{"compound": "wurtzite AlN", "system": "Zn-for-Al substitution (Zn_Al), charge +1, spin 1, about Cs symmetry, nucleus: Al with 4 N at 1.87 to 1.90 Å, 1.9 Å from the atom with the most spin, mean of 2 alike", "method": "r²SCAN on HSE06 geometries", "²⁷Al CQ [MHz]": 3.22, "spin density integrated over the atom's Voronoi cell [electrons]": -0.002}
{"compound": "alpha-Al2O3", "system": "C–Ga complex (C_Al–Ga_Al), charge 0, spin 1/2, about C1 symmetry, nucleus: Al with 6 O at 1.75 to 2.17 Å, 3.15 Å from the atom with the most spin, mean of 2 alike", "method": "DD-PBE0 on HSE06 geometries", "remark": "this charge is never the stable one; the sign means little, as η is near 1", "²⁷Al CQ [MHz]": -8.52}